monoclinic Ag₂Cu₂Te₄Ti [#5]
functional: GAM
E_form: -0.1 eV atom⁻¹

MoIr2Co [Amm2], Pt substituting for Ir (site 2 of 3), 1 in 16
functional: PBEsol
electronic density of states near the Fermi level (within about 0.4 eV): 0.770 states/eV per atom
spin polarization near EF: 2.10 %
total spin magnetic moment of the cell: 4.189 μ_B
largest single-site spin moment (m_max): 0.598 μ_B

trigonal Co₆FePd [#156]
functional: EAM (force field)
c44: 53.28 GPa
Poisson's ratio νH in the Hill approximation: 0.358
polycrystalline P-wave velocity: 5.208 km/s
S-wave velocity of the polycrystalline material: 2.449 km/s
Debye characteristic temperature from elastic data: 361.1 K

tetragonal CaGa₂NiRu [#119]
functional: LDA
calculated VBM–CBM gap: 0.0 eV

hexagonal PbS₆Ta₃ [#193], neutral Ta vacancy (site 2 of 2), 40-atom cell, from the pure elements
functional: SOGGA
remark: doubtful: it includes the strain energy of another functional's geometry
formation enthalpy: 5.1 eV

Mg2Ru2P [P4/mbm], (100) surface, 9.0 Å film
functional: PBEsol
WF: 3.6 eV

cubic CrGa₂Ir [#225], (110)-oriented surface, 4.3 Å film
functional: PBEsol+SOC
magnetic moment: 1.0 μB per atom

monoclinic Rb₂Se₅ [#12], (010)-oriented surface, 12.7 Å film
functional: HSE06
E_surf: 0.2 J m⁻²